First-principles data

Within Stillinger-Weber (force field), Cd2ZnSeTe2 in P3m1 (-0.75% biaxial strain in the (0001) plane) is found to have an energy relative to the unstrained cell of 0.993 meV/atom and a mean in-plane stress, positive in tension of -0.708 GPa. Fe2CaSrO6 in P4/mmm, #123 (+3% equibiaxial strain in (100), other strain components zero) was studied in DFT-PBE (remark: doubtful), where its energy relative to the unstrained cell equals 18.21 meV/atom.